DFT results

Q: What does vdW-DF2 give for RuFe (Cmmm, #65) (remark: doubtful: it includes the strain energy of another functional's geometry)?
A: The formation energy is 0.42 eV per atom.

Q: What does r2SCAN+D3(BJ) give for In4Se3S (P3m1)?
A: The lattice constant a is 3.984 Å, the lattice constant c is 16.79 Å, the density is 5.239 g/cm³, the mean distance to the nearest neighbour is 2.614 Å, the shortest distance from S to its first shell of neighbours is 2.550 Å and the longest distance from S to its first shell of neighbours is 2.550 Å.